Sc15Zr21B4C36 in P4mm
functional: r²SCAN
formation energy from the elements: -0.83 eV/atom

Be3Po2Te in Cmc21
functional: HSE
formation energy from the elements: -0.28 eV/atom

NaV2O5 in Pnma
functional: r²SCAN
formation energy from the elements: -2.57 eV/atom

Cd2Zn3I8 in P21/m
functional: r2SCANh
formation energy from the elements: -0.68 eV/atom